CdZnIn4O8 in R3m
functional: r2SCAN+rVV10
E_f: -1.75 eV atom⁻¹

GaAlS2Se in Cm
functional: PET-OMAD-S (machine-learned potential)
E_f: -0.80 eV atom⁻¹